{"formula": "indium gallium zinc oxide", "sg": "R3m, no. 160", "case": "Na dopant on an In site, ordered cell, neutral defect density 1e20 cm⁻³", "xc": "HSE06 (partly with r2SCAN force constants) + T-matrix and Boltzmann transport", "remark": "the same calculation in r2SCAN missed its lab check; the real, disordered material conducts heat much less well", "average defect scattering rate of 0.5 THz phonons from mass contrast alone [ns⁻¹]": 0.0094, "average defect scattering rate of 1 THz phonons from mass contrast alone [ns⁻¹]": 0.14, "average defect scattering rate of 1.5 THz phonons from mass contrast alone [ns⁻¹]": 0.70, "average defect scattering rate of 2 THz phonons from mass contrast alone [ns⁻¹]": 1.5, "average defect scattering rate of 3 THz phonons from mass contrast alone [ns⁻¹]": 12, "average defect scattering rate of 4 THz phonons from mass contrast alone [ns⁻¹]": 26}
{"formula": "zinc-blende indium(III) phosphide", "sg": "F-43m, no. 216", "case": "C dopant on an In site, q = -1, C relaxed off-site, no electron–phonon scattering, defect density 1e20 cm⁻³", "xc": "HSE06 (partly with r2SCAN force constants) + T-matrix and Boltzmann transport", "remark": "the same calculation in r2SCAN missed its lab check on dopants that give free carriers; rough, as its electronic state depends on the k-points", "average defect scattering rate of 0.5 THz phonons from mass contrast alone [ns⁻¹]": 0.035, "average defect scattering rate of 1 THz phonons from mass contrast alone [ns⁻¹]": 0.59, "average defect scattering rate of 1.5 THz phonons from mass contrast alone [ns⁻¹]": 3.5, "average defect scattering rate of 2 THz phonons from mass contrast alone [ns⁻¹]": 14, "average defect scattering rate of 3 THz phonons from mass contrast alone [ns⁻¹]": 73}
{"formula": "C", "sg": "Fd-3m", "case": "Ni on C's site, charge +2, no free-carrier scattering, 1e20 defects/cm³", "xc": "HSE06 (partly with r2SCAN force constants) + T-matrix and Boltzmann transport", "remark": "the same calculation in r2SCAN missed its lab check on dopants that give free carriers; from a small supercell, whose images affect the defect strongly", "average defect scattering rate of 4 THz phonons from mass contrast alone [ns⁻¹]": 0.77, "average defect scattering rate of 6 THz phonons from mass contrast alone [ns⁻¹]": 5.8, "average defect scattering rate of 8 THz phonons from mass contrast alone [ns⁻¹]": 37, "average defect scattering rate of 12 THz phonons from mass contrast alone [ns⁻¹]": 370, "average defect scattering rate of 16 THz phonons from mass contrast alone [ns⁻¹]": 91, "average defect scattering rate of 24 THz phonons from mass contrast alone [ns⁻¹]": 74}
{"formula": "cubic indium(III) arsenide", "sg": "F-43m, no. 216", "case": "Sn dopant on an As site, q = +1, S = 2/2, without phonon–carrier scattering, n_def = 1×10²⁰ cm⁻³", "xc": "HSE06 (partly with r2SCAN force constants) + T-matrix and Boltzmann transport", "remark": "the same calculation in r2SCAN missed its lab check on dopants that give free carriers; leaves out scattering by the defect's spin or reorientation; rough, as its electronic state depends on the k-points", "average defect scattering rate of 0.5 THz phonons from mass contrast alone [ns⁻¹]": 0.0084, "average defect scattering rate of 1 THz phonons from mass contrast alone [ns⁻¹]": 0.23, "average defect scattering rate of 1.5 THz phonons from mass contrast alone [ns⁻¹]": 3.7, "average defect scattering rate of 2 THz phonons from mass contrast alone [ns⁻¹]": 2.3}
{"formula": "β-gallia", "case": "Mn dopant on a Ga site, Ga octahedral site, q=+1, 3 unpaired spins, no phonon scattering by free carriers, 1E20 cm-3", "xc": "PBEsol (partly with r2SCAN force constants) + T-matrix and Boltzmann transport", "remark": "the same calculation in r2SCAN missed its lab check on dopants that give free carriers; leaves out scattering by the defect's spin or reorientation; the longest shear waves are probably too slow", "average defect scattering rate of 1 THz phonons from mass contrast alone [ns⁻¹]": 0.0041}
{"formula": "bixbyite indium sesquioxide", "sg": "Ia-3, no. 206", "case": "B dopant on an O site, 1×10²⁰ cm⁻³ defects in the +5 charge state, B displaced on relaxation into an interstitial–vacancy-like pair, without phonon–carrier scattering", "xc": "HSE06 (partly with r2SCAN force constants) + T-matrix and Boltzmann transport", "remark": "the same calculation in r2SCAN missed its lab check on dopants that give free carriers", "average defect scattering rate of 0.5 THz phonons from mass contrast alone [ns⁻¹]": 2.9e-05, "average defect scattering rate of 1 THz phonons from mass contrast alone [ns⁻¹]": 0.00044, "average defect scattering rate of 1.5 THz phonons from mass contrast alone [ns⁻¹]": 0.0021, "average defect scattering rate of 2 THz phonons from mass contrast alone [ns⁻¹]": 0.0064, "average defect scattering rate of 3 THz phonons from mass contrast alone [ns⁻¹]": 0.024, "average defect scattering rate of 4 THz phonons from mass contrast alone [ns⁻¹]": 0.028}
{"formula": "zinc-blende Ge0.5Si0.5", "sg": "F-43m, no. 216", "case": "Co dopant on a Si site, ordered host, 1×10²⁰ defects per cm³ in charge state 0, spin 2S = 1", "xc": "PBEsol (partly with r2SCAN force constants) + T-matrix and Boltzmann transport", "remark": "the same calculation in r2SCAN missed its lab check; leaves out scattering by the defect's spin or reorientation; rough, as its electronic state depends on the k-points; the real, disordered material conducts heat much less well", "average defect scattering rate of 0.5 THz phonons from mass contrast alone [ns⁻¹]": 0.0022, "average defect scattering rate of 1 THz phonons from mass contrast alone [ns⁻¹]": 0.040, "average defect scattering rate of 1.5 THz phonons from mass contrast alone [ns⁻¹]": 0.27, "average defect scattering rate of 2 THz phonons from mass contrast alone [ns⁻¹]": 1.9, "average defect scattering rate of 3 THz phonons from mass contrast alone [ns⁻¹]": 10, "average defect scattering rate of 4 THz phonons from mass contrast alone [ns⁻¹]": 6.1}
{"formula": "diamond cubic Si", "sg": "Fd-3m", "case": "I on Si's site, charge +2, 1 unpaired electron, no free-carrier scattering, 1e20 defects/cm³", "xc": "PBEsol (partly with r2SCAN force constants) + T-matrix and Boltzmann transport", "remark": "the same calculation in r2SCAN missed its lab check on dopants that give free carriers; leaves out scattering by the defect's spin or reorientation; from a small supercell, whose images affect the defect strongly", "average defect scattering rate of 1 THz phonons from mass contrast alone [ns⁻¹]": 0.50, "average defect scattering rate of 1.5 THz phonons from mass contrast alone [ns⁻¹]": 3.9, "average defect scattering rate of 2 THz phonons from mass contrast alone [ns⁻¹]": 29, "average defect scattering rate of 3 THz phonons from mass contrast alone [ns⁻¹]": 140, "average defect scattering rate of 4 THz phonons from mass contrast alone [ns⁻¹]": 53, "average defect scattering rate of 6 THz phonons from mass contrast alone [ns⁻¹]": 51}